| Formula | Space group | Case | Theory | Remark | Result |
|---|---|---|---|---|---|
| monoclinic InGa7P6Sb2 | Pm, No. 6 | point defect Sn_Sb (next to 3 Ga and 1 In), on 1 of 4 sublattice sites | DFT-PBEsol | doubtful | substitution energy 0.59 eV |
| tetragonal Sr2MnAsO6 | I4/m, No. 87 | - | EV93 | - | largest spin moment on one atom 3.553 μB |
| Sc3FeGa3Sn2 | P-62m | - | DFT-PBEsol | - | volume 18.6 Å³/atom |
| tetragonal NiCu4 | I4/mmm, No. 139 | - | PET-OMat-S (machine-learned potential) | - | formation energy 0.01 eV/atom |
| InGa3Te2Se2 | P3m1 | neutral In-on-Se antisite (site 3 of 4), 48-atom cell, from the pure elements | r2SCAN+D4 | - | formation energy 2.76 eV |
| gamma′-TaCo3 | - | point defect Be_Co, 4.17% Be doping | DFT-r2SCAN | - | lattice constant a 3.598 Å; mean distance from the doped site to its 12 nearest neighbours 2.539 Å; change in volume per atom -0.226 % |
| CoAu2Zn5 | - | (100) thin film, thickness ≈ 8 Å, indices referred to the ordered cell, Ag substituted for the outermost Au | DFT-HSE06 | - | computed band gap 0.00 eV |
| hcp Rh | P6_3/mmc, No. 194 | point defect Rh_i^×, relative to the pure elements, supercell of 36 atoms | MEAM (force field) | - | formation energy 11.70 eV |
| cubic WRu2Al | Fm-3m, No. 225 | - | DFT-HSE06 | - | density of states within about 0.4 eV of the Fermi level 0.888 states/eV per atom |
| LaPS | Pnma | Si substituting for P, 6.25% Si | DFT-r2SCAN | - | net spin moment of the cell 1 μB; largest spin moment on one atom 0.164 μB |
| Rh3Ni | Pm-3m | - | PET-OMat-S (machine-learned potential) | - | shear modulus (Hill average) 114.5 GPa; Young's modulus (Hill average) 294.9 GPa; elastic constant C11 333.9 GPa; elastic constant C12 179.5 GPa; elastic constant C44 149.2 GPa; Poisson's ratio (Hill average) 0.287 |
| Ce2SO3 | Pn-3m | - | DFT-HSE06 | - | formation energy -2.85 eV/atom |